Computed values

As2Ga3P (space group I-4m2), (100) face, d_slab = 7.9 Å
functional: PBEsol+D3
surface energy γ: 0.91 J/m2